Calculated properties

formula; case; theory; remark; result
bare Co(0001); "reaction [C2H3O2]* + CoCp2 → C5H5* + [C2H3O2]Co(C5H5)* (CoCp2 = bis(cyclopentadienyl)cobalt) at a full inhibitor layer of acetic acid (bound by AcOH → C2H3O2* + ½ H2; 6.8 per nm²), 1.47 nm² cell"; r²SCAN+rVV10; "not checked against measurements; a structure isn't fully relaxed; from a constrained structure, not a true saddle"; "apparent barrier (transition state vs. separated reactants) 3.31 eV; energy barrier with respect to the adsorbed state 3.66 eV"
bare TiN(100); "reaction [C2H5S]* + MoCl5 → Cl* + [C2H5S]MoCl4* at a full inhibitor layer of ethanethiol (bound by EtSH → C2H5S* + ½ H2; 5.0 per nm²), 1.78 nm² cell"; optB88-vdW//r²SCAN+rVV10; "not checked against measurements; other bonds change too"; ΔE_r for non-interacting reactants going to non-interacting products -0.12 eV
α-cristobalite SiO2(101) with 4.9 Cl per nm²; reaction Cl* + RuO4 → RuO4Cl* (bound by one of its O in the place of that Cl), 1.63 nm² cell; r²SCAN+rVV10; not checked against measurements; reaction energy before product desorption, relative to the separated reactants 0.22 eV
bare Mo(110) versus hydroxylated monoclinic HfO2(-111), with 2.3 terminal OH and 2.3 bridging OH per nm²; initial uptake of MoF6 with no inhibitor, precursor partial pressure 10 Pa; transition-state theory on r²SCAN+rVV10 (no better than guessing on published processes); "this method missed its lab check on sticking probabilities; first steps on ideal surfaces, not a film's selectivity; the reference surface relaxed to a lower form; this approach missed its lab check on selectivity; uptake on Mo(110) may be too high; uptake on crystalline HfO2 may be too high"; "log10 of the uptake rate on Mo(110) over that on crystalline HfO2 (250 °C) 0.0; log10 of the uptake rate on Mo(110) over that on crystalline HfO2 (400 °C) 0.0; log10 of the uptake rate on Mo(110) over that on crystalline HfO2 (550 °C) 0.0"